Simulation summary

We ran r²SCAN on MgVO$_3$ (Cmcm, no. 63) and found that its bulk modulus K is 122 GPa.
When Ba2SrAg (Pnma) is calculated with GGA-PBEsol, the bulk modulus K is 14 GPa.
When CaRuB (P4/nmm, no. 129) is calculated with r²SCAN (remark: doubtful), the bulk modulus K is 41 GPa.
When CsCa2O6I (R3) is calculated with r²SCAN, the bulk modulus K is 74 GPa.
When SrCa$_2$Al (P4/mmm, no. 123) is calculated with SevenNet-0 (machine-learned potential), the bulk modulus K is 16 GPa.
We ran GGA-PBEsol on PdNiIn$_2$Bi (P3m1, no. 156) and found that its bulk modulus K is 91 GPa.
When IrCo2Cu2Al5 (C2/m) is calculated with GGA-PBEsol, the bulk modulus K is 160 GPa.
When TiAgZnIn (P4mm, no. 99) is calculated with PET-MAD-S 1.6 (machine-learned potential), the bulk modulus K is 89 GPa.
When YSc4N5 (I4/m) is calculated with PET-MAD-S 1.6+D3(BJ) (machine-learned potential), the bulk modulus K is 186 GPa.
When IrAsTe (Pmn2$_1$, no. 31) is calculated with GGA-PBEsol, the bulk modulus K is 148 GPa.
We ran PET-MAD-S 1.6 (machine-learned potential) on Hg$_2$ZnSTe$_2$ (P3m1, no. 156) and found that its bulk modulus K is 45 GPa.
We ran PET-OMat-S (machine-learned potential) on MnCo$_2$Al$_3$ (P4/mmm, no. 123) and found that its bulk modulus K is 158 GPa.
We ran GGA-PBEsol on La$_3$Al$_2$ (P4/mbm, no. 127) and found that its bulk modulus K is 45 GPa.
We ran PET-OMAD-S (machine-learned potential) on Ta$_2$NbP (Cmcm, no. 63) and found that its bulk modulus K is 198 GPa.
When Ca$_2$Hg$_2$Zn$_3$S$_7$ (Cm, no. 8) is calculated with MACE-MPA-0 (machine-learned potential), the bulk modulus K is 48 GPa.
We ran GGA-PBEsol on Pb$_4$Sn$_4$Se$_2$TeS$_5$ (Immm, no. 71) and found that its bulk modulus K is 57 GPa.